First-principles data

dielectric-dependent range-separated hybrid r²SCAN gives Ni_Se defect in a free-standing 2H-WSe2 monolayer a thermodynamically stable charge state with the Fermi level at mid-gap of 0.00 e, a most positive stable charge state of 1 e and a smallest stable q (signed) of -1 e.
rev-vdW-DF2 predicts that S_ad on free-standing ML 2H-MoS2 at 4% tensile biaxial strain has a thermodynamically stable charge state with the Fermi level at mid-gap of 0.00 e.
HSE gives interstitial vanadium inside the layer in free-standing monolayer 2H-WS2 a thermodynamically stable charge state with the Fermi level at mid-gap of 0.00 e, a most positive stable charge state of 1 e and a smallest stable q (signed) of -1 e.
dielectric-dependent range-separated hybrid r²SCAN gives Sn adatom on free-standing monolayer 2H-MoSe2 a thermodynamically stable charge state with the Fermi level at mid-gap of 0.00 e, a most positive stable charge state of 2 e and a smallest stable q (signed) of 0.00 e.